First-principles data

* F on O's site in amorphous Ga-Zn oxide (Ga:Zn = 2:1), charge +1, as a fluoride ion, with F bonded to Ga at 1.88 Å, Zn at 2.10 Å: r²SCAN (remark: a learned potential made the glass) highest harmonic wavenumber of the defect's atoms, with the host held 494 cm-1, Bader charge of that F -0.80 e
* orthorhombic zirconium disilicide (ZrSi₂) (Cmcm), Cd dopant on a Zr site, rich limits from the elemental reference phases or the onset of spontaneous vacancy formation, neglecting secondary compound phases: r²SCAN (remark: not checked against measurements) solution energy (Zr-rich, Cd from bulk Cd) 4.35 eV, solution energy (Si-rich, Cd from bulk Cd) 2.77 eV
* Re6 cluster adsorbed on the bare (100) surface of distorted cubic TaN: GGA-PBEsol (remark: a soft, vacancy-free slab, unlike the real crystal; the same calculation in r2SCAN+rVV10 missed its lab check; reactions weren't searched for, so a lower one may exist) energy of a form that breaks surface bonds, relative to the lowest intact form -1.74 eV
* Mo(NH₃)(CO)₄* dissociation to Mo(NH₂)(CO)₄* and H* on the Mo/N termination of β-Mo₂N(001): r²SCAN+rVV10//rev-vdW-DF2 (remark: this method puts whole depositions too far uphill; a ligand is bound by another atom than usual) reaction energy (each species adsorbed separately) -0.60 eV